Computed values

- L12 VPd$_3$(111): RPA, on RPBE's structures adsorption energy of H in the RPA -0.56 eV
- Re$_7$Fe$_3$ (P2$_1$): DFT-r2SCAN largest atomic moment 2.34 μB, magnetisation 0.49 T, size of the spin polarisation at Fermi level 15 %, lead of parallel spins over the best other order 9 meV per magnetic atom
- HfTa$_2$B$_4$(114) (Immm): DFT-r2SCAN work function 3.9 eV
- BeCN$_2$ (I$\bar{4}$m2): DFT-HSE06 computed least direct gap 5.46 eV